Calculated properties

compound & symmetry & case & functional & volume [Å^3/atom] \\
\hline
Cs2As3 & Fmmm & - & SCAN & 40.2 \\
AlP3O6F6 & R-3 & treated as non-magnetic & r2SCAN+rVV10 & 13.4 \\
Mg3Rh2Sb4 & P1 & - & r2SCAN+rVV10 & 23.0 \\
CsK2P & Fm-3m & - & LAK & 33.1 \\
Hf6Ge & Cm & - & r2SCAN & 21.1 \\
PdS2O7 & P-4n2 & - & vdW-DF-cx & 15.5 \\
MgGa2TiO6 & Pna21 & - & r2SCAN & 10.3 \\
BaLa5Ga3 & P21/c & - & r2SCAN & 32.6 \\
La2ScNiPt2C4 & P4/mmm & - & r2SCAN & 16.9 \\
BiGaO2 & P1 & - & r2SCAN+rVV10 & 16.1 \\
LaYGa2O6 & C2 & - & r2SCAN & 13.0 \\
ordered Ni3Ga0.5Al0.5 & P4/mmm & - & r2SCAN & 11.0 \\
Cu2AgIn3 & P21/c & - & r2SCAN & 18.8 \\
TlNiInI6 & P-1 & - & r2SCAN+U & 44.4 \\
Pd3As2S6 & R3 & - & rev-vdW-DF2 & 21.4 \\
ZrGe3 & Pmma & - & r2SCAN & 21.4 \\
TiO2(N2O4) & P-1 & - & r2SCAN+U+rVV10 & 12.4 \\
Ag3Ni2O6 & P63/mcm & - & r2SCAN & 11.6 \\
Be19SiN10S2 & P63/mmc & - & r2SCAN & 7.9 \\
ScCo3Ge3 & C2/m & - & r2SCAN & 13.6 \\
Hf5NbC6 & C2/m & - & r2SCAN & 12.2 \\
Ag2TiSnO6 & Pmmn & - & r2SCAN+rVV10 & 11.3 \\
Ba3Cu2O5 & Pmmn & - & r2SCAN & 16.8 \\
Al2Ti3O5 & C2/m & - & r2SCAN+U & 10.7 \\
Mo4Ir5Ge & P1 & - & r2SCAN & 14.8 \\
P3NO9 & Cc & - & HSE06 & 12.8 \\
CaSc2Ni & P21/m & - & r2SCAN & 24.9 \\
CdGa6GeAs8 & Imm2 & - & r2SCAN & 23.5 \\
Pt2MoO7 & P21/c & - & r2SCAN & 11.0 \\
Mo3Ge2 & I4/mcm & - & r2SCAN & 15.0 \\
Ta5C3 & R-3m & - & r2SCAN & 13.1 \\
CsBi5Co6O17 & C2 & - & r2SCAN+rVV10 & 15.5 \\